{"compound": "m-Hf0.5Zr0.5O2 (-111) slab in vacuum (P21/c, 6 cation layers)", "system": "Hf and Zr in alternate planes, bare, doped with 2 Sc for Hf and 1 O vacancy per 44 Å² cell, dopants in the outermost cation layer", "method": "one-shot HSE06 on r2SCAN+rVV10 orbitals and geometries", "remark": "not checked against measurements", "Sc incorporation energy from bixbyite Sc2O3 with monoclinic HfO2 formed [eV per Sc]": 0.094}